DFT results

Within r2SCAN+U, Tl3Zn2VF9 in P-3m1, No. 164 is found to have an in-plane (ab) electron effective mass of 0.50 m0 and a m_e* along c of 0.48 m0.
Within r2SCAN+rVV10, KPbSb in P6_3mc, No. 186 is found to have an in-plane (ab) electron effective mass of 0.21 m0 and a m_e* along c of 0.44 m0.
Within DFT-r2SCAN, Mg2CdPuO6 in R3, No. 146 is found to have a m_e* along c of 8.1 m0.
Within r2SCAN+rVV10, Cs5AgO2Se in P4/mmm is found to have an in-plane (ab) electron effective mass of 1.1 m0 and a m_e* along c of 1.3 m0.
Co2Ge3Se3 in R-3 was studied in DFT-r2SCAN, where its in-plane (ab) electron effective mass equals 1.8 m0 and its m_e* along c equals 1.5 m0.
C30H24N4O2 in P1, No. 1 was studied in r2SCAN+rVV10, where its effective mass m_n* for electrons 3° away from [1−10] equals 4.5 m0 and its effective mass m_n* for electrons 11° away from [110] equals 14 m0.
Ba2IrO4 in P4/mmm, No. 123 was studied in DFT-r2SCAN, where its in-plane (ab) electron effective mass equals 10 m0 and its m_e* along c equals 15 m0.
RbCeSe2 in P6_3/mmc, No. 194 was studied in r2SCAN+rVV10, where its in-plane (ab) electron effective mass equals 12 m0.
Within r2SCAN+rVV10, GeO2N in P2/m is found to have an effective electron mass in the b direction of 0.34 m0, an electron effective mass m_e* at 3° from a of 0.53 m0 and an electron effective mass m_e* at 3° from the (001) normal of 13 m0.
Within DFT-r2SCAN, magnesium gallate in Cm, No. 8 is found to have a conduction-band effective mass 22° off the bc-plane normal of 0.29 m0, an effective mass m_n* for electrons 13° away from [10−1] of 0.30 m0 and an effective electron mass in the b direction of 0.31 m0.
Zn4Ta2O9 in P-3c1, No. 165 was studied in DFT-r2SCAN, where its in-plane (ab) electron effective mass equals 0.49 m0 and its m_e* along c equals 0.84 m0.
Cs2NaRh3F12 in R-3m, No. 166 was studied in DFT-r2SCAN, where its in-plane (ab) electron effective mass equals 3.2 m0.
barium nickel tantalate in P-3m1, No. 164 was studied in r2SCAN+U, where its in-plane (ab) electron effective mass equals 1.0 m0 and its m_e* along c equals 2.0 m0.
Within DFT-r2SCAN, Na2Mo2O5(SeO3)2 in C2/c is found to have a conduction-band effective mass 4° off the bc-plane normal of 6.4 m0, an effective electron mass in the b direction of 31 m0 and an electron effective mass at 4° from the c axis of 36 m0.
Within r2SCAN+rVV10, PbSnBr4 in P2/m, No. 10 is found to have an effective electron mass in the b direction of 0.32 m0, a m_e* along c of 0.33 m0 and an electron effective mass along a of 1.3 m0.
MgCo2V2O8 in Pm, No. 6 was studied in r2SCAN+U, where its electron effective mass at 6° from the c axis equals 2.6 m0, its conduction-band effective mass 6° off the bc-plane normal equals 4.9 m0 and its effective electron mass in the b direction equals 6.0 m0.
Within DFT-r2SCAN, Ce2PoO6 in P-3m1 is found to have an in-plane (ab) electron effective mass of 9.9 m0.
Ac4N2Te2Se in C2/m, No. 12 was studied in r2SCAN+rVV10, where its effective electron mass in the b direction equals 0.34 m0, its electron effective mass at 11° from the c axis equals 1.5 m0 and its conduction-band effective mass 11° off the bc-plane normal equals 7.1 m0.
Within r2SCAN+rVV10, C12H9ClN4O3 in Cc, No. 9 is found to have an electron effective mass along a of 3.6 m0 and a conduction-band effective mass normal to the (001) plane of 23 m0.
KVO(PO4) in Pna21 was studied in r2SCAN+U, where its m_e* along c equals 2.4 m0, its effective electron mass in the b direction equals 6.7 m0 and its electron effective mass along a equals 19 m0.
Within r2SCAN+rVV10, C18H8O2S2 in P21/c is found to have a conduction-band effective mass 21° off the bc-plane normal of 0.56 m0, an effective mass m_n* for electrons 3° away from [10−1] of 2.1 m0 and an effective electron mass in the b direction of 8.5 m0.
Within DFT-r2SCAN, GeSiO4 in I-4, No. 82 is found to have an in-plane (ab) electron effective mass of 0.56 m0 and a m_e* along c of 0.52 m0.
manganese tetrafluoride in P4_2/mnm, No. 136 was studied in r2SCAN+U+rVV10, where its m_e* along c equals 0.45 m0.
Gd4O4Se3 in Amm2, No. 38 was studied in DFT-r2SCAN, where its electron effective mass along a equals 0.087 m0, its effective electron mass in the b direction equals 1.6 m0 and its m_e* along c equals 3.7 m0.
BaInVF6 in P3m1 was studied in r2SCAN+U, where its in-plane (ab) electron effective mass equals 37 m0 and its m_e* along c equals 20 m0.
Within r2SCAN+rVV10, C13H12N2O2 in P-1, No. 2 is found to have an electron effective mass m_e* at 2° from a of 6.7 m0 and an electron effective mass m_e* (13° off the b-axis) of 42 m0.
Within r2SCAN+rVV10, C4H6FO6Tb in C2/m, No. 12 is found to have an effective electron mass in the b direction of 1.1 m0, an electron effective mass m_e* at 9° from a of 1.6 m0 and an electron effective mass m_e* at 9° from the (001) normal of 4.6 m0.
Within r2SCAN+rVV10, FrSnS3 in P-1 is found to have an electron effective mass at 20° from the c axis of 0.48 m0, an electron effective mass m_e* at 10° from a of 1.1 m0 and an electron effective mass at 13° from the normal to the ac plane of 4.2 m0.
Na3LiCuTeO6 in C2, No. 5 was studied in DFT-r2SCAN, where its effective mass m_n* for electrons 14° away from [101] equals 6.3 m0, its effective electron mass in the b direction equals 7.3 m0 and its effective mass m_n* for electrons 12° away from [10−1] equals 25 m0.
CsLaGeI6 in P312, No. 149 was studied in r2SCAN+rVV10, where its in-plane (ab) electron effective mass equals 1.8 m0 and its m_e* along c equals 2.4 m0.
Within r2SCAN+rVV10, TiS2I2 in C2/m, No. 12 is found to have an effective electron mass in the b direction of 2.0 m0, an effective mass m_n* for electrons 8° away from [101] of 2.6 m0 and an effective mass m_n* for electrons 6° away from [10−1] of 8.8 m0.
NaClF2 in R-3m was studied in DFT-r2SCAN, where its in-plane (ab) electron effective mass equals 1.9 m0 and its m_e* along c equals 0.54 m0.